First-principles data

Mn7 Pd9 (space group I4/mmm) was studied in r²SCAN, where its E<sub>form</sub> equals -0.5 eV per atom.

Within r²SCAN, Cl2 La2 N2 O1 Si1 (space group I-4) is found to have an E<sub>form</sub> of -2.5 eV per atom.